First-principles data

We ran PBEsol on rescaled r²SCAN geometries on a freestanding NW (wire axis ∥ [0001], D = 0.43 nm) of tungsten carbide WC (P-6m2) (4 atoms per repeat, as W2C2, 300 K, current along the wire) (remark: not checked against measurements; partly reconstructed from the ideal cut; a lower magnetic state may have been missed; another spin state competes) and found that its G_ball (ΔEF = -0.2 eV) is 4.17 G₀, its G_ball (ΔEF = -0.1 eV) is 3.26 G₀, its G_ball (ΔEF = +0.1 eV) is 3.81 G₀ and its G_ball (ΔEF = +0.2 eV) is 3.09 G₀. When a free-standing 0.59 nm diameter [100] nanowire of AuAl2 (Fm-3m) (9 atoms per repeat, as Al6Au3, 300 K, current along the wire) is calculated with RPBE on rescaled r²SCAN geometries (remark: not checked against measurements; partly reconstructed from the ideal cut; run without spin, though it may be magnetic), the G_ball (ΔEF = -0.2 eV) is 1.18 G₀, the G_ball (ΔEF = -0.1 eV) is 1.61 G₀, the G_ball (ΔEF = +0.1 eV) is 2.03 G₀ and the G_ball (ΔEF = +0.2 eV) is 1.83 G₀. When a freestanding NW (wire axis ∥ [001], D = 0.76 nm) of nickel silicide Ni2Si (Pnma) (30 atoms per repeat, as Ni20Si10, 300 K, current along the wire) is calculated with r²SCAN (remark: not checked against measurements; magnetic here, unlike the bulk, perhaps spuriously), the G_ball (ΔEF = -0.2 eV) is 3.24 G₀, the G_ball (ΔEF = -0.1 eV) is 2.68 G₀, the G_ball (ΔEF = +0.1 eV) is 2.61 G₀ and the G_ball (ΔEF = +0.2 eV) is 3.57 G₀. When a free-standing 0.44 nm diameter [110] nanowire of Ru2Al3 (I4/mmm) (5 atoms per repeat, as Al3Ru2, 300 K, current along the wire) is calculated with PBEsol + non-self-consistent spin-orbit coupling on rescaled r²SCAN geometries (remark: not checked against measurements; functionals differ widely on its moments; its moments gain little, and may vanish with more k-points), the ballistic Landauer conductance is 1.95 G₀, the ballistic conductance per unit cross-sectional area is 0.975 ×10¹⁵ S/m², the ballistic conductance per unit area normalised by its bulk value is 1.91 and the σ/σ_bulk in the constant relaxation time approximation with τ = τ_bulk is 1.01. When a freestanding NW (wire axis ∥ [110], D = 0.44 nm) of Os-Al compound Os2Al3 (I4/mmm) (5 atoms per repeat, as Al3Os2, 300 K, current along the wire) is calculated with PBEsol on rescaled r²SCAN geometries (remark: not checked against measurements; partly reconstructed from the ideal cut), the G_ball (ΔEF = -0.2 eV) is 2.06 G₀, the G_ball (ΔEF = -0.1 eV) is 1.97 G₀, the G_ball (ΔEF = +0.1 eV) is 2.33 G₀ and the G_ball (ΔEF = +0.2 eV) is 2.34 G₀. We ran PBEsol on rescaled r²SCAN geometries on a freestanding NW (wire axis ∥ [2-1-10], D = 0.87 nm) of palladium silicide Pd2Si (P-62m) (27 atoms per repeat, as Pd18Si9, 300 K, current along the wire) (remark: not checked against measurements; partly reconstructed from the ideal cut; very sensitive to the Fermi level) and found that its ballistic Landauer conductance is 3.21 G₀, its ballistic conductance per unit cross-sectional area is 0.428 ×10¹⁵ S/m², its ballistic conductance per unit area normalised by its bulk value is 1.21 and its σ/σ_bulk in the constant relaxation time approximation with τ = τ_bulk is 1.02. We ran RPBE on rescaled r²SCAN geometries on a freestanding NW (wire axis ∥ [100], D = 1.21 nm) of niobium phosphide NbP (I41md) (24 atoms per repeat, as Nb12P12, 300 K, current along the wire) (remark: not checked against measurements; functionals differ widely on its moments; another spin state competes) and found that its ballistic Landauer conductance is 5.35 G₀, its ballistic conductance per unit cross-sectional area is 0.356 ×10¹⁵ S/m², its ballistic conductance per unit area normalised by its bulk value is 5.74 and its σ/σ_bulk in the constant relaxation time approximation with τ = τ_bulk is 2.81. We ran PBEsol + non-self-consistent spin-orbit coupling on rescaled r²SCAN geometries on a freestanding NW (wire axis ∥ [10-10], D = 1.03 nm) of Pd-Al compound Pd2Al3 (P-3m1) (38 atoms per repeat, as Al22Pd16, 300 K, current along the wire) (remark: not checked against measurements) and found that its ballistic Landauer conductance is 2.79 G₀, its ballistic conductance per unit cross-sectional area is 0.263 ×10¹⁵ S/m², its ballistic conductance per unit area normalised by its bulk value is 0.463 and its σ/σ_bulk in the constant relaxation time approximation with τ = τ_bulk is 0.172. We ran r²SCAN on a freestanding NW (wire axis ∥ [100], D = 1.17 nm) of Os-Al compound OsAl (Pm-3m) (24 atoms per repeat, as Al12Os12, 300 K, current along the wire) (remark: not checked against measurements; magnetic here, unlike the bulk, perhaps spuriously; functionals differ widely on its moments) and found that its ballistic Landauer conductance is 12.0 G₀, its ballistic conductance per unit cross-sectional area is 0.864 ×10¹⁵ S/m², its ballistic conductance per unit area normalised by its bulk value is 0.687, its σ/σ_bulk in the constant relaxation time approximation with τ = τ_bulk is 0.452 and its percentage of ballistic conductance carried by majority-spin electrons is 48 %. We ran PBEsol + non-self-consistent spin-orbit coupling on rescaled r²SCAN geometries on a freestanding NW (wire axis ∥ [10-10], D = 0.44 nm) of tantalum nitride Ta2N (P-3m1) (6 atoms per repeat, as Ta4N2, 300 K, current along the wire) (remark: not checked against measurements; functionals differ widely on its moments) and found that its ballistic Landauer conductance is 4.48 G₀, its ballistic conductance per unit cross-sectional area is 2.33 ×10¹⁵ S/m², its ballistic conductance per unit area normalised by its bulk value is 3.53 and its σ/σ_bulk in the constant relaxation time approximation with τ = τ_bulk is 2.95. We ran PBEsol on rescaled r²SCAN geometries on a freestanding NW (wire axis ∥ [110], D = 1.54 nm) of Ta (Im-3m) (48 atoms per repeat, 300 K, current along the wire) (remark: not checked against measurements; functionals differ widely on its moments) and found that its G_ball (ΔEF = -0.2 eV) is 12.2 G₀, its G_ball (ΔEF = -0.1 eV) is 11.7 G₀, its G_ball (ΔEF = +0.1 eV) is 12.3 G₀ and its G_ball (ΔEF = +0.2 eV) is 11.3 G₀. We ran PBEsol on rescaled r²SCAN geometries on a freestanding NW (wire axis ∥ [110], D = 1.36 nm) of Al-Zr compound Al3Zr (I4/mmm) (D023 structure, 48 atoms per repeat, as Al36Zr12, 300 K, current along the wire) (remark: not checked against measurements; functionals differ widely on its moments; its moments gain little, and may vanish with more k-points) and found that its ballistic Landauer conductance is 5.56 G₀, its ballistic conductance per unit cross-sectional area is 0.297 ×10¹⁵ S/m², its ballistic conductance per unit area normalised by its bulk value is 0.683 and its σ/σ_bulk in the constant relaxation time approximation with τ = τ_bulk is 0.205. When a freestanding NW (wire axis ∥ [110], D = 0.44 nm) of Mo-Al compound Mo3Al (Pm-3n) (7 atoms per repeat, as Al2Mo5, 300 K, current along the wire) is calculated with PBEsol on rescaled r²SCAN geometries (remark: not checked against measurements; functionals differ widely on its moments; very sensitive to the Fermi level), the G_ball (ΔEF = -0.2 eV) is 0.794 G₀, the G_ball (ΔEF = -0.1 eV) is 1.28 G₀, the G_ball (ΔEF = +0.1 eV) is 0.937 G₀ and the G_ball (ΔEF = +0.2 eV) is 0.998 G₀. When a freestanding NW (wire axis ∥ [001], D = 0.98 nm) of tantalum silicide Ta2Si (I4/mcm) (24 atoms per repeat, as Ta16Si8, 300 K, current along the wire) is calculated with r²SCAN (remark: not checked against measurements; partly reconstructed from the ideal cut; magnetic here, unlike the bulk, perhaps spuriously; functionals differ widely on its moments), the ballistic Landauer conductance is 1.96 G₀, the ballistic conductance per unit cross-sectional area is 0.200 ×10¹⁵ S/m², the ballistic conductance per unit area normalised by its bulk value is 0.385, the σ/σ_bulk in the constant relaxation time approximation with τ = τ_bulk is 0.189 and the percentage of ballistic conductance carried by majority-spin electrons is 57 %. We ran PBEsol + non-self-consistent spin-orbit coupling on rescaled r²SCAN geometries on a free-standing 0.55 nm diameter [110] nanowire of W2N (I41/amd) (12 atoms per repeat, as W8N4, 300 K, current along the wire) (remark: not checked against measurements; partly reconstructed from the ideal cut; functionals differ widely on its moments; its moments gain little, and may vanish with more k-points; run without spin, though it may be magnetic) and found that its G_ball (ΔEF = -0.2 eV) is 1.13 G₀, its G_ball (ΔEF = -0.1 eV) is 1.02 G₀, its G_ball (ΔEF = +0.1 eV) is 1.17 G₀ and its G_ball (ΔEF = +0.2 eV) is 0.456 G₀. We ran PBEsol + non-self-consistent spin-orbit coupling on rescaled r²SCAN geometries on a freestanding NW (wire axis ∥ [100], D = 1.32 nm) of zirconium silicide ZrSi2 (Cmcm) (30 atoms per repeat, as Zr10Si20, 300 K, current along the wire) (remark: not checked against measurements; partly reconstructed from the ideal cut) and found that its ballistic Landauer conductance is 3.73 G₀, its ballistic conductance per unit cross-sectional area is 0.216 ×10¹⁵ S/m², its ballistic conductance per unit area normalised by its bulk value is 0.636 and its σ/σ_bulk in the constant relaxation time approximation with τ = τ_bulk is 0.251.